Calculated properties

[r2SCAN] Ta2NbC3 (Immm) (remark: doubtful: it includes the strain energy of another functional's geometry): formation energy per atom = -0.68 eV per atom
[PBEsol] MnZnSe2 (P3m1), (11-20) surface, 4.0 Å thick film: specific surface energy = 0.37 J/m^2
[r2SCAN] TiRuIr2O8 (Pmmm), Ru_Ir⁰ center (site 2 of 2), 24-atom cell, chemical potentials of the pure elements (remark: doubtful: it includes the strain energy of another functional's geometry): energy of formation = -0.99 eV
[PBE] CuInTe2 (C2/m) (remark: without LO-TO splitting): highest Γ-point phonon frequency = 127 cm⁻¹
[PET-OMat-S (machine-learned potential)] NaLiGaH2 (I4mm): G_Hill = 18.23 GPa, E_VRH = 45.47 GPa, elastic stiffness c11 = 63.92 GPa, elastic stiffness c12 = 15.13 GPa, elastic stiffness c13 = 17.91 GPa, elastic stiffness c33 = 43.31 GPa
[LDA] Zn2SnGeO6 (R3): a-axis lattice constant = 5.120 Å, cell length c = 13.68 Å
[AM05] B20 MnSi (P213), (0 0 1) surface, 4.5 Å thick film: work function φ = 4.23 eV
[LDA] Cs2PbGeI6 (Pmc21): volumetric mass density = 5.521 g cm⁻³, avg. NN distance r_NN = 3.157 Å, a-axis lattice constant = 4.513 Å, b-axis lattice constant = 17.12 Å, cell length c = 10.18 Å, average distance between Ge and its 6 nearest neighbours = 3.008 Å